Calculated properties

hexagonal Nb3CN2 [P-6m2], neutral vacant Nb site (next to 6 N), calculated in a cell of 24 atoms by r2SCAN meta-GGA -> density of states within about 0.4 eV of the Fermi energy 0.350 states/eV per atom
tetragonal Cu-Al compound Cu15Al4 [P4/mmm], Li incorporated on the Cu sublattice (site 5 of 6), dopant: Li, 6.67% by DFT (PBEsol) -> density of states within about 0.4 eV of the Fermi energy 0.308 states/eV per atom
trigonal niobium carbide Nb2C [P-3m1], with -1% equibiaxial strain applied parallel to (0001) by AM05 -> density of states within about 0.4 eV of the Fermi energy 0.488 states/eV per atom
fluorite-type CoSi2 [Fm-3m], Ni substituting for Co, 1 in 8 by DFT (PBEsol) -> density of states within about 0.4 eV of the Fermi energy 0.298 states/eV per atom
cubic Cu-Ga-Al compound CuGaAl [F-43m], neutral vacant Cu site, calculated in a cell of 24 atoms by DFT (PBEsol) -> density of states within about 0.4 eV of the Fermi energy 0.312 states/eV per atom
AgTaS3 [Cmcm] by DFT (PBE) -> density of states within about 0.4 eV of the Fermi energy 0.060 states/eV per atom
trigonal TiPd2Te4Se2 [P3m1], Cl incorporated on the Te sublattice (site 1 of 4), 1 out of 16 by rev-vdW-DF2 -> density of states within about 0.4 eV of the Fermi energy 0.536 states/eV per atom
Cs2TaCl6 [Fm-3m], Nb substituting for Ta, 1 in 4 by DFT (PBE) (remark: doubtful: the average over energy may be far from the value at the Fermi level itself, and can even change the other way) -> density of states within about 0.4 eV of the Fermi energy 0.565 states/eV per atom
orthorhombic In3AlSb3As [Pmmm] by DFT (PBEsol) -> density of states within about 0.4 eV of the Fermi energy 0.508 states/eV per atom
L10 NiFe [P4/mmm], neutral B interstitial, 32-atom cell by DFT (PBEsol) -> density of states within about 0.4 eV of the Fermi energy 0.825 states/eV per atom, near-EF spin polarization -30.12 %, net spin magnetic moment per cell 49.23 μB, largest atomic spin magnetic moment 2.569 μB
tetragonal gallium tin telluride GaSnTe2 [P4/mmm], neutral vacant Ga site, calculated in a cell of 32 atoms by r2SCAN meta-GGA -> density of states within about 0.4 eV of the Fermi energy 0.433 states/eV per atom
hexagonal V3As2Se3 [P-62m] by r2SCAN meta-GGA (remark: not the ground state) -> density of states within about 0.4 eV of the Fermi energy 0.485 states/eV per atom, near-EF spin polarization 62.30 %, largest atomic spin magnetic moment 1.333 μB
orthorhombic Al2InGaTe3Se [Immm] by WC -> density of states within about 0.4 eV of the Fermi energy 0.379 states/eV per atom
hexagonal niobium titanium nitride Nb3TiN4 [P-6m2], C incorporated on the N sublattice (next to 6 Nb), dopant: C, 25% by DFT (PBE) -> density of states within about 0.4 eV of the Fermi energy 0.526 states/eV per atom
C15 HfV2, W incorporated on the vanadium sublattice, 1 out of 16 by PW91 (remark: doubtful) -> density of states within about 0.4 eV of the Fermi energy 1.740 states/eV per atom
NbSiC2 [P3m1] by r2SCAN meta-GGA -> density of states within about 0.4 eV of the Fermi energy 0.338 states/eV per atom
tetragonal hafnium carbide HfC [I4/mmm], neutral vacant C site, +1% biaxial strain in the (001) plane, 32-atom supercell by optB86b-vdW -> density of states within about 0.4 eV of the Fermi energy 0.189 states/eV per atom
orthorhombic titanium tantalum silicide TiTaSi4 [F222], Sc incorporated on the Ta sublattice, dopant: Sc, 16.7% by DFT (PBEsol) -> density of states within about 0.4 eV of the Fermi energy 0.273 states/eV per atom
face-centered cubic Ag by PW91 -> density of states within about 0.4 eV of the Fermi energy 0.290 states/eV per atom
hexagonal TaTi2C2Si [P-6m2], W incorporated on the Ti sublattice (6-fold site), dopant: W, 25% by vdW-DF-cx -> density of states within about 0.4 eV of the Fermi energy 0.389 states/eV per atom
ZrNbN2 [Pmma] by DFT (PBE) -> density of states within about 0.4 eV of the Fermi energy 0.399 states/eV per atom
monoclinic Pt2GeSi [Pm], Sb incorporated on the Ge sublattice (site 3 of 4), dopant: Sb, 12.5% by DFT (PBEsol) -> density of states within about 0.4 eV of the Fermi energy 0.289 states/eV per atom
ZrTiPt2Te8 [P2/m], Bi substituting for Te (site 2 of 4), 12.5% Bi by rSCAN -> density of states within about 0.4 eV of the Fermi energy 0.454 states/eV per atom
B1 LuS by optB88-vdW -> density of states within about 0.4 eV of the Fermi energy 0.400 states/eV per atom
hexagonal tantalum tungsten sulfide TaWS4 [P-6m2] by PBE+D3(BJ) (remark: doubtful) -> density of states within about 0.4 eV of the Fermi energy 0.332 states/eV per atom
tetragonal lithium aluminum silicide LiAlSi [P4/nmm], Cd incorporated on the Al sublattice, dopant: Cd, 6.25% by r2SCAN meta-GGA -> density of states within about 0.4 eV of the Fermi energy 0.130 states/eV per atom
cubic Li-Au-Cd compound Li2AuCd [Fm-3m], Hg incorporated on the Au sublattice, dopant: Hg, 25% by WC (remark: doubtful) -> density of states within about 0.4 eV of the Fermi energy 0.323 states/eV per atom
breithauptite (NiSb) [P63/mmc] by DFT (PBE) -> density of states within about 0.4 eV of the Fermi energy 0.520 states/eV per atom
monoclinic strontium hafnium ruthenium oxide Sr2HfRuO6 [C2/m], N incorporated on the O sublattice (5-fold site), dopant: N, 16.7% by DFT (PBEsol) -> density of states within about 0.4 eV of the Fermi energy 0.420 states/eV per atom, near-EF spin polarization 11.09 %, net spin magnetic moment per cell 1.407 μB, largest atomic spin magnetic moment 0.777 μB
rhombohedral GaAlPSb [R3m], Mg incorporated on the Al sublattice, 1 out of 7 by DFT (PBEsol) -> density of states within about 0.4 eV of the Fermi energy 0.131 states/eV per atom
FeB-type LaSi, In incorporated on the Si sublattice, dopant: In, 12.5% by DFT-LDA -> density of states within about 0.4 eV of the Fermi energy 0.829 states/eV per atom
hexagonal titanium vanadium silicide Ti3V2Si3 [P63/mcm], W incorporated on the vanadium sublattice, 1 out of 8 by DFT (PBE) -> density of states within about 0.4 eV of the Fermi energy 0.685 states/eV per atom